Q: What does HISS give for the (110) surface of WCrB2 (space group I41md) (5.3 Å film)?
A: The mean density of states in a window of roughly ±0.4 eV centred on EF is 0.281 states/eV per atom.

Q: What does r2SCAN give for Pd substituting for Cu in Au3Cu (space group Pm-3m) (1 in 8)?
A: The substitutional energy is -0.22 eV.

Q: What does HSE06 give for VRu2Zn (space group P4/mmm)?
A: The C33 is 294.7 GPa, the C44 is 103.4 GPa and the Poisson's ratio (Hill) is 0.306.

Task: estimate the r2SCAN result for the (11-20) surface of CuTiGe (space group P63mc) (4.1 Å film).
Answer: workfunction 4.36 eV

Task: estimate the PBEsol result for Mg2Cu3Ga (space group P63/mmc, No. 194).
Answer: incompressibility 101 GPa

Q: What does PBEsol give for Ca2Co4Ge3P (space group P4mm, No. 99)?
A: The heat of formation is -0.64 eV/atom.

Q: What does HSEsol give for the (001) face of LaRh4Sn6 (space group I-42m, No. 121) (14.4 Å thick film)?
A: The computed VBM–CBM gap is 0.00 eV.

Task: estimate the r2SCAN result for La2Ir2RuNi (space group C2/m, No. 12) (remark: doubtful: the average over energy may be far from the value at the Fermi level itself, and can even change the other way).
Answer: mean density of states in a window of roughly ±0.4 eV centred on EF 0.787 states/eV per atom

Task: estimate the PBEsol result for the (11-20) face of PdZnF6 (space group R-3, No. 148) (7.5 Å thick film).
Answer: conduction band minimum below the vacuum level 8.19 eV

Task: estimate the LDA result for Ba2CuN2 (space group I4/mmm).
Answer: mean density of states in a window of roughly ±0.4 eV centred on EF 0.568 states/eV per atom

Task: estimate the PET-OMAD-S (machine-learned potential) result for the (11-20) face of ordered Ga0.5Al0.5P0.75As0.25 (space group P3m1, No. 156) (7.8 Å thick film).
Answer: surface energy 0.79 J/m2

Q: What does PBEsol give for a neutral Ir vacancy in Ca2Ir3Si (space group R-3m) (24-atom cell, from the pure elements)?
A: The E_f is 1.39 eV.

Q: What does SCAN+rVV10 give for the (001) face of PdAg2 (space group I4/mmm, No. 139) (11.8 Å thick film)?
A: The surface energy is 1.32 J/m2.

Q: What does r2SCAN give for V_Si[0] (6-fold site) in Hf2ZrNi4Si4 (space group C2/m, No. 12) (cell size N_atoms = 33) (remark: doubtful: a label or description may not fit the structure that was computed)?
A: The mean density of states in a window of roughly ±0.4 eV centred on EF is 0.419 states/eV per atom.

Q: What does r2SCAN give for Cd substituting for Ca in CaAl4 (space group I4/mmm) (1 in 9)?
A: The mean density of states in a window of roughly ±0.4 eV centred on EF is 0.311 states/eV per atom.

Task: estimate the PBEsol result for a neutral Sb-on-Sn antisite in ZnGaSnSb3 (space group Imm2) (30-atom cell).
Answer: mean density of states in a window of roughly ±0.4 eV centred on EF 0.139 states/eV per atom

Task: estimate the TPSS result for the (100) surface of Rb2SrSnTe4 (space group I-42m) (13.0 Å film).
Answer: conduction band minimum below the vacuum level 3.81 eV

Task: estimate the MS-PBEl result for Sb_Si (next to 3 Co, 5 Hf and 1 Si) in Hf3CoSi3 (space group C2/m, No. 12) (Sb doping level: 16.7%) (remark: doubtful: the average over energy may be far from the value at the Fermi level itself, and can even change the other way).
Answer: mean density of states in a window of roughly ±0.4 eV centred on EF 0.462 states/eV per atom

Q: What does PBEsol give for PdNi7 (space group P4/mmm)?
A: The incompressibility is 225 GPa.

Task: estimate the PBEsol result for V_Hg[0] (next to 4 Se) in ordered Cd0.625Hg0.375Se0.75Te0.25 (space group P1, No. 1) (32-atom supercell, elemental reference states).
Answer: E_f 2.07 eV

Task: estimate the MACE-MPA-0 (machine-learned potential) result for Ag3PtCu2Al10 (space group Amm2, No. 38).
Answer: S-wave velocity of the polycrystalline material 1.605 km/s and θD from elastic constants 217.1 K

Q: What does r2SCAN give for Cr_Si in dizirconium silicide (space group I4/mcm, No. 140) (on 1 of 8 sublattice sites)?
A: The substitutional energy is 3.98 eV.

Q: What does r2SCAN give for a (010) film of Rb2AgNbS4 (about 14 Å thick, with O for the outermost S)?
A: The ionization potential (IP) is 4.47 eV.

Task: estimate the r²SCAN+rVV10 result for the (001) face of RhPt2Cu8 (space group C2/m, No. 12) (11.1 Å thick film).
Answer: mean density of states in a window of roughly ±0.2 eV centred on EF 0.464 states/eV per atom